Calculations on CoAgAl₂ [P3m1] with EAM (force field) (remark: doubtful: it relaxed to a cell whose proportions differ from the given one's by over 8%) yield a lowest optical phonon at the zone centre (negative if imaginary) of 23.92 cm⁻¹.